Calculated properties

r2SCAN run on Sr2CoCuP2 (space group P-6m2), (11-20) surface, 5.9 Å film finished: ⟨dNN⟩ = 2.491 Å, film thickness t from the outermost nuclear positions = 4.230 Å, minimum interatomic distance = 2.206 Å
HSE06 run on Ti3CuZn2 (space group P4/mmm), (110) surface, 7.8 Å film finished: electron work function = 3.93 eV
rVV10 run on rhombohedral SrCdAsI (space group R3̄m, no. 166) finished: me* = 0.11 m_0
BEEF-vdW run on CaMnRuSi2 (space group I-4m2), (100) surface, 7.9 Å film (remark: doubtful: it includes the strain energy of another functional's geometry) finished: specific surface energy = 1.74 J m⁻²